gas-phase ion-pair formation e⁻ + Cu(nacnac)(NH3) → Cu(NH3)⁺ + nacnac⁻ + e⁻, nacnac: N,N'-dimethyl-2,4-pentanediiminato by ωB97M-V//ωB97X-D3(BJ) (remark: not checked against measurements) → thermochemical threshold Eth(0 K) 7.71 eV